VSnSe4 (P3m1), -3% biaxial strain in the (0001) plane; r2SCAN+rVV10; density of electronic states g(E) within roughly 0.2 eV on either side of the Fermi level: 0.368 states/eV per atom; spin polarisation in the vicinity of the Fermi level: 68.66 %; maximum spin magnetic moment on a single atom: 1.408 μB
rock-salt BaO (Fm-3m); TPSS; directional harmonic mean hole mass ⟨1/m<sub>h</sub>*⟩⁻¹: 1.031 mₑ
monoclinic In<sub>2</sub>GaAl<sub>3</sub>N<sub>6</sub> (Cm), -0.75% (001) biaxial strain; PBE; elastic strain energy: 1.369 meV/atom; average in-plane stress (σ<sub>xx</sub> + σ<sub>yy</sub>)/2 (tensile > 0): -2.268 GPa
SnS, ultrathin sheet, at the lattice parameters of SnSe; HSE06@PBE; calculated lowest direct band-gap energy E<sub>dir</sub>: 1.911 eV
monoclinic Mn<sub>2</sub>SnMoO<sub>7</sub> (Cm), -2% (001) biaxial strain; LDA; maximum distance from Sn to its first-shell neighbors: 2.204 Å; out-of-plane strain ε<sub>⊥</sub> for the (001) orientation: 2.020 %
monoclinic LiZr<sub>2</sub>S<sub>4</sub> (C2/m), -2.4% (100) biaxial strain; PET-OMat-S (machine-learned potential); elastic strain energy: 11.98 meV/atom; average in-plane stress (σ<sub>xx</sub> + σ<sub>yy</sub>)/2 (tensile > 0): -3.991 GPa
orthorhombic ZrTaNbN<sub>3</sub> (Imm2); PBE; V/N: 11.2 A^3/atom
tetragonal Nb<sub>2</sub>MoO<sub>6</sub> (P4<sub>2</sub>/mnm), uniaxially strained by -2.25% along [001], zero transverse strain; PBEsol; calculated band gap: 0.00 eV